| Formula | Space group | System | Functional | Remark | Result |
|---|---|---|---|---|---|
| Sc₂Au₂Ag₃ | C2/m, #12 | - | DFT (r2SCAN) | - | d_avg (Ag site to first-shell neighbours) 2.909 Å |
| Nb3Co2Al3 | P-62m | - | DFT (r2SCAN) | - | transverse sound velocity vt of the polycrystalline aggregate 3.734 km s⁻¹; elastic-constant Debye temperature TD 497.4 K |
| Ga7AlS8 | P3m1 | - | optB88-vdW | - | calculated min. direct gap 1.653 eV |
| Fe₅Ir | Cmmm, #65 | - | DFT (r2SCAN) | - | cell volume per atom 12.3 Å³/atom |
| Fe₂Rh₅Ni | I4/mmm, #139 | - | DFT (r2SCAN) | doubtful | DOS within ~0.4 eV of EF 1.054 states/eV per atom; maximum site-projected spin moment 3.274 μ_B |
| Mo₃Co₄Ni₅ | P4/mmm, #123 | uniaxially strained by -2.25% along [110] | DFT (PBEsol) | - | DOS within ~0.4 eV of EF 1.256 states/eV per atom; energy relative to the unstrained structure 5.800 meV per atom; uniaxial stress σ (positive in tension) -7.782 GPa |
| Mg₅Zn | Amm2, #38 | (100) plane strained biaxially by +2% | DFT (r2SCAN) | - | cell volume per atom 21.4 Å³/atom |
| Ge₂S₃H₂ | R3̄, #148 | external pressure of 6 GPa | r²SCAN+D3(BJ) | - | calculated band gap 2.09 eV |